Simulation summary

[PBEsol+D3] C18H12N2Te2 (C2, No. 5): hole effective mass (harmonic mean over directions) = 2.701 m0
[HSEsol] Ca2Ga2O5 (Ima2, No. 46), biaxial ε_∥ = +2%, (001) plane: theoretical E_g (direct) = 3.456 eV
[SevenNet-l3i5 (machine-learned potential)] IrNi8 (I4/mmm): lowest ω_opt(Γ) (< 0 if imaginary) = 126.0 cm⁻¹
[TASK] Pb2BiI (R-3m, No. 166) (remark: doubtful): average electron effective mass = 0.18 m0
[PBEsol] V2MoGe6 (C222, No. 21): Debye temperature (elastic) = 514.4 K
[r2SCAN] PtIr3Ge2 (P-6m2, No. 187): lattice constant a = 4.252 Å, unit-cell parameter c = 5.600 Å, theoretical density = 17.37 g/cc, mean nearest-neighbor separation = 2.560 Å
[r2SCAN] Ni5Mn2Sb (I4/mmm): near-Fermi-level density of states (DOS, window half-width ≈ 0.2 eV) = 0.523 states/eV per atom, G_H = 82.71 GPa, Hill Young's modulus E_H = 213.2 GPa, highest spin magnetic moment among all atomic sites = 3.695 μ_B, Poisson's ratio (Hill) = 0.289, longitudinal sound velocity v_l (polycrystalline) = 5.591 km/s
[PBEsol] Ca2C3 (Pnnm, No. 58): formation energy = -0.12 eV per atom
[r²SCAN+D3(BJ)] HgGaCl4 (P-1) (remark: doubtful: it includes the strain energy of another functional's geometry): formation energy = -1.18 eV per atom
[TASK] CuGaTeS (Cc, No. 9), biaxial ε_∥ = -1%, (001) plane: theoretical bandgap = 1.43 eV
[HSE06] ZnGaNO (Pca21), +1.5% uniaxial strain along [100]: theoretical E_g (direct) = 2.620 eV
[r2SCAN] Sn2Ge3Se2Te3 (Imm2, No. 44), uniaxial strain ∥ [001]: +3%: lattice constant a = 4.114 Å, length of lattice vector b = 6.050 Å, unit-cell parameter c = 23.14 Å, theoretical density = 5.745 g/cc, mean nearest-neighbor separation = 2.782 Å, minimum first-shell distance around Ge = 2.632 Å